First-principles data

formula & space group & functional & result \\
\hline
Cs2MoSe4 & Pnma & r2SCAN+rVV10 & Cs 5p orbital occupancy per atom 6.0; occupied Cs 5p band centre relative to the VBM -7.68 eV; Mo 4d orbital occupancy per atom 5.0; Se 4p orbital occupancy per atom 4.6; occupied Se 4p band centre relative to the VBM -1.69 eV \\
Tl2MnAuBr6 & P1 & r2SCAN+U+rVV10 & electron effective mass m* 1.70 mₑ \\
W2MoAl8 & C2/m & DFT-r2SCAN & mean Bader charge on tungsten atoms -3.64 e; mean Bader charge on molybdenum atoms -2.35 e; mean Bader charge on aluminum atoms 1.20 e \\
Sc$_2$Ni$_7$ & P6$_3$/mmc & DFT-r2SCAN & single-crystal elastic constant C11 276 GPa; single-crystal elastic constant C12 128 GPa; single-crystal elastic constant C13 103 GPa; single-crystal elastic constant C33 311 GPa; single-crystal elastic constant C44 67.4 GPa \\